DFT results

Task: estimate the HSE06 (relaxed in HSE06) result for an O vacancy occupied by two H in amorphous In-Ga oxide with In:Ga = 1:1 (Fermi level at the CB minimum, reservoirs ½O2 and ½H2) (remark: a learned potential made the glass; not checked against measurements).
Answer: site-to-site standard deviation of the formation energy in charge state +2 0.33 eV and site-to-site standard deviation of the formation energy in charge state 0 0.23 eV

Task: estimate the r²SCAN result for a Zn atom (neighbours O at 1.91, 2.09 and 2.09 Å; H at 1.60 Å; nearest metal Ga at 2.82 Å; 1.6 Å from the defect) at an O vacancy holding one H (charge -1; as H on metal; the missing O was bonded to 2 In and 1 Zn; nearest metals In at 1.8 Å, In at 1.8 Å, Zn at 2.0 Å, Ga at 3.0 Å and Ga at 3.4 Å) in a-InGaZnO4 obtained at a quenching rate of 3 K ps⁻¹ (remark: such values missed their lab check; a learned potential made the glass; metals trap two of the electrons, and in HSE06 such forms are almost never as stable as charge +1).
Answer: ⁶⁷Zn quadrupole coupling C_Q (eQV_zz/h) 26.7 MHz and η (EFG) 0.59

Task: estimate the r2SCAN-D4//ωB97X-D3(BJ) result for gaseous TiHF3 (name: trifluorohydridotitanium) (remark: not checked against measurements).
Answer: IE_v 12.09 eV, adiabatic ionization energy (AIE) including structural rearrangement of the cation 9.78 eV, vertical first electron affinity 0.58 eV, adiabatic electron affinity (AEA) 1.22 eV and vertical detachment energy of the anion 1.83 eV

Task: estimate the r2SCAN-D4//ωB97X-D3(BJ) result for ion-pair production in the gas phase (e + ZrH4 → ZrH3⁺ + H⁻ + e) (remark: not checked against measurements).
Answer: Eth (thermochemical, 0 K) 9.81 eV

Q: What does r2SCAN on HSE06 geometries give for a nitrogen monovacancy next to an aluminum-for-silicon substitution (VN–AlSi) in sinoite (disilicon dinitride oxide) (charge -1, spin 1/2, about C1 symmetry, nucleus: Al with 1 O at 1.73 Å and 2 N at 1.85 to 1.86 Å, part of the defect, 2.69 Å from the atom with the most spin)?
A: The e²qQ/h of ²⁷Al is 6.78 MHz and the Voronoi spin population of the atom is 0.095 electrons.

Task: estimate the HSE06 + transition-state theory with a kT/h prefactor result for regular Zn-O bond near the a-HfO2/a-In3GaZn2O8 interface (0.9 Å into the amorphous HfO2 from interface 1, total charge 0, reaction: among the atoms of Zn-O + HF, a step that breaks O-H and Hf-O and forms Zn-O, O-Hf and O-H) (remark: one path at one site in one model; a more direct path may be much lower; more than one step, with one saddle converged; not checked against measurements).
Answer: common logarithm of the forward rate coefficient in s⁻¹, with zero-point correction, at 125 °C -1.1, common logarithm of the forward rate coefficient in s⁻¹, with zero-point correction, at 400 °C 4.9, base-10 logarithm of the reverse rate constant (s⁻¹) including zero-point energy at 125 °C -8.5 and base-10 logarithm of the reverse rate constant (s⁻¹) including zero-point energy at 400 °C 0.5

Task: estimate the HSE06//r2SCAN+rVV10 result for a rearranged form of α-cristobalite SiO2(101) with NH2, after replacing 2.5 NH2 per nm² by Cl (1.63 nm² surface cell) (remark: the surface is metastable, as it has a lower form).
Answer: E_VBM − E_vac for the upper half of the slab -7.34 eV and LUMO level of the upper half of the slab relative to vacuum -1.02 eV

Task: estimate the ωB97M-V//ωB97X-D3(BJ) result for gaseous MoCp(CO)(NO) (name: carbonyl(cyclopentadienyl)(nitrosyl)molybdenum).
Answer: 2S+1 (ground state) 1

Task: estimate the r²SCAN result for a free-standing 1.97 nm diameter [111] nanowire of Nb (Im-3m) (48 atoms per repeat).
Answer: mean change in bond length after relaxation, relative to the as-cut structure -1.3 % and largest center-to-center distance between atoms across the nanowire 18.4 angstrom

Q: What does r2SCAN on r2SCAN+rVV10 geometries give for an N atom (in C6H18HfN3; bonded to 2 C and Hf; accepting an H bond from O; one of 3 alike) of the adsorbed product of the step O-H* + Hf(NMe2)4 → O-Hf(NMe2)3* + HNMe2 on hydroxylated (0001) surface of hexagonal La2O3 with 10.0 OH groups per nm² (coverage 0.83 × 10¹⁴ cm⁻²) (remark: one of several forms of this termination; the surface is metastable, as it has a lower form; the product may have lower forms; a little less sure, as it converged slowly)?
A: The q_Bader(N) with the core hole (hole charge included) is -1.21 e and the increase in the adsorbate's Bader electron population with the core hole (an overestimate of the charge transfer) is 0.16.

Q: What does r2SCAN+rVV10 give for the reaction AlMe3 → AlMe2* + Me* (dissociative adsorption) on bare Cu(111) (0.88 nm² cell) (remark: not checked against measurements)?
A: The adsorption energy prior to reaction, negative for binding is -1.10 eV and the reaction energy ΔE, separated reactants → product is -1.12 eV.

Task: estimate the r²SCAN result for defect complex of an oxygen vacancy and an added nitrogen atom near the a-Al2O3/a-InGa3Zn2O8 heterointerface (0.8 Å into the a-InGa3Zn2O8 from interface 2) (remark: one site in one model; a lower structure may be missing; not checked against measurements).
Answer: passivation energy with respect to molecular N2 for EF at midgap of amorphous InGa3Zn2O8 (exothermic < 0) 2.92 eV and energy change on passivation from NH3, evolving 3/2 H2, with the Fermi level at midgap of amorphous InGa3Zn2O8 (exothermic < 0) 3.91 eV

Task: estimate the PBEsol (partly with r2SCAN force constants) + T-matrix and Boltzmann transport result for a lithium interstitial (Li_{i}) in BN (boron nitride) (F-43m) (+1 charge state, 1 × 10²⁰ defects per cm³, excluding phonon scattering by free carriers) (remark: the same calculation in r2SCAN missed its lab check on dopants that give free carriers; the defect's scattering is probably a little low).
Answer: mean defect-induced phonon scattering rate at 3 THz 0.034 ns⁻¹, mean defect-induced phonon scattering rate at 4 THz 0.11 ns⁻¹, mean defect-induced phonon scattering rate at 6 THz 0.59 ns⁻¹, mean defect-induced phonon scattering rate at 8 THz 2.0 ns⁻¹, mean defect-induced phonon scattering rate at 12 THz 12 ns⁻¹ and mean defect-induced phonon scattering rate at 16 THz 49 ns⁻¹

Task: estimate the ωB97X-D3(BJ) result for the transition state of the gas-phase oxidative addition MoCp2 + CH4 → MoH(CH3)Cp2 (on the S = 0 spin surface).
Answer: imaginary frequency ν‡ (absolute value) 872 cm-1 and sum of Hirshfeld charges on the atoms of the first reactant 0.07 e

Q: What does RPBE//rev-vdW-DF2 give for the reaction Rh(CH2CHCH2)3* → Rh(CH2CHCH2)2* + CH2CHCH2* on Rh(111) (remark: this method puts whole depositions too far uphill)?
A: The ΔEr (each adsorbed species calculated separately) is -1.63 eV.

Q: What does transition-state theory on optB88-vdW//r2SCAN+rVV10 give for W(CO)6 adsorbed on a full inhibitor layer of butanethiol (bound by BuSH → C4H9S* + ½ H2; 5.6 per nm²), less one molecule per cell, on bare TiN(100) (1.78 nm² cell) (remark: not checked against measurements; a structure isn't fully relaxed; the reference layer relaxed to a lower form; with estimated vibrations)?
A: The Ea(molecular desorption, 250 °C) in the Arrhenius rate law is 0.52 eV, the log10 of the molecular desorption rate constant in s⁻¹ at 150 °C is 10.4, the log10 of the molecular desorption rate constant in s⁻¹ at 250 °C is 11.6 and the log10 of the molecular desorption rate constant in s⁻¹ at 350 °C is 12.3.